{"compound": "Ba3Ga2Al4", "space_group": "P-6m2", "method": "r2SCAN meta-GGA", "average net Bader charge per Ba atom [e]": 1.22, "average net Bader charge per Ga atom [e]": -1.14, "average net Bader charge per Al atom [e]": -0.35}
{"compound": "Rh₂Pt", "space_group": "#62", "method": "r2SCAN meta-GGA", "single-crystal elastic constant C11 [GPa]": 476, "single-crystal elastic constant C12 [GPa]": 212, "single-crystal elastic constant C13 [GPa]": 153, "single-crystal elastic constant C22 [GPa]": 422, "single-crystal elastic constant C23 [GPa]": 209, "single-crystal elastic constant C33 [GPa]": 479}
{"compound": "Cs8ZrMo6O24", "space_group": "C2/m", "method": "r2SCAN meta-GGA", "electron effective mass [mₑ]": 13.00}
{"compound": "PaMo₆S₈", "space_group": "#148", "method": "HSE06 hybrid DFT", "theoretical bandgap [eV]": 1.39}